Simulation summary

| formula | space group | system | theory | remark | result |
|---|---|---|---|---|---|
| CGeSi3 | #160 | - | PET-MAD-S 1.6 (machine-learned potential) | - | lowest optical phonon at the zone centre (negative if imaginary) 67.22 cm⁻¹ |
| HfGe2 | #180 | at the lattice parameters of TaGe2 | SevenNet-0 (machine-learned potential) | - | lowest optical phonon at the zone centre (negative if imaginary) 75.13 cm⁻¹ |
| kesterite Cu2ZnGeS4 | - | (100) in-plane biaxial strain of +3%, no out-of-plane cell relaxation | PET-OMAD-S+D3(BJ) (machine-learned potential) | - | lowest optical phonon at the zone centre (negative if imaginary) 79.39 cm⁻¹ |
| KSnP | #156 | - | DFT (PBEsol) | doubtful | mean electron mass 0.13 electron masses |
| Ta2NiAu | P4mm | - | WC | doubtful: it includes the strain energy of another functional's geometry | energy of formation -0.15 eV per atom |
| Ca2Ir2AlSi | #99 | - | PET-MAD-S 1.6 (machine-learned potential) | - | volume 21.2 Å³ per atom |
| RbNaAuAs | Ama2 | - | DFT (PBEsol) | doubtful | mean electronic relative permittivity 8.970; long-wavelength refractive index (mean over directions) 2.995 |
| L12 TaCo3 | - | - | LAK | - | density of states within about 0.2 eV of the Fermi level 0.628 states/eV per atom; mean Fermi velocity 2.898 10⁵ m/s |
| Na2LiP | #194 | - | PET-MAD-S 1.6+D3(BJ) (machine-learned potential) | - | shear modulus (Hill average) 25.49 GPa; Young's modulus (Hill average) 60.54 GPa; elastic constant C11 75.86 GPa; elastic constant C12 17.76 GPa; elastic constant C13 9.85 GPa; elastic constant C33 65.72 GPa |
| BaCd2O3 | #71 | - | DFT (PBEsol) | - | energy of formation -1.56 eV per atom |
| delafossite YCuO2 | R-3m | -1% uniaxial strain along [11-20] | r2SCAN+D3(BJ) | - | energy relative to the unstrained cell 0.736 meV/atom; uniaxial stress, positive in tension -1.558 GPa |
| CaZnTa2N2O4 | #121 | - | BLYP | - | hole mass (harmonic mean over directions) 0.424 m_e |
| ordered AlP0.6As0.4 | #44 | - | DFT (PBEsol) | - | volume 21.4 Å³ per atom |
| Cd3STe2 | #44 | biaxial ε∥ = -2%, (001) plane | DFT (r2SCAN) | without LO-TO splitting | top optical phonon 263 cm⁻¹ |
| K2Li2SnTe4 | #42 | biaxial ε∥ = +1.2%, (001) plane | DFT (PBEsol) | doubtful | static permittivity 11.1 |
| 2H-Ag | - | biaxial ε∥ = -1%, (11-20) plane | hybrid DFT (HSE06) | without LO-TO splitting | top optical phonon 168 cm⁻¹ |